First-principles data

| Compound | Symmetry | System | Theory | Remark | Result |
|---|---|---|---|---|---|
| wurtzite BeO | P6$_3$mc, No. 186 | Sb hopping between interstitial positions, path: the lowest for long-range travel within one plane, charge -1 | HSE06 | not checked against measurements | migration energy ΔE$_m$ 1.30 eV |
| Al | Fm-3m, No. 225 | vacancy-mediated Al self-diffusion, self-diffusion | r2SCAN | not checked against measurements | barrier to long-range 3D migration 0.78 eV |